Task: estimate the r2SCAN meta-GGA result for Zn2C (Fm-3m).
Answer: magnetization M 0.0 μ_B/atom

Q: What does r²SCAN+rVV10 give for NaFeF3 (Pnma)?
A: The magnetization M is 0.0 μ_B/atom.

Q: What does r²SCAN+rVV10 give for Ca4SiSBr2 (Imma)?
A: The magnetization M is 0.0 μ_B/atom.

Task: estimate the DFT (PBE) result for CaTaN2 (R-3m).
Answer: magnetization M 0.0 μ_B/atom

Task: estimate the r2SCAN meta-GGA result for UBe2C2 (P-3m1).
Answer: magnetization M 0.0 μ_B/atom

Task: estimate the r²SCANh result for KZnAs (P63/mmc).
Answer: magnetization M 0.0 μ_B/atom

Q: What does DFT (PBE) give for LaSc(BO3)2 (R-3)?
A: The magnetization M is 0.0 μ_B/atom.

Q: What does r2SCAN meta-GGA give for LuYSeF4 (R3m)?
A: The magnetization M is 0.0 μ_B/atom.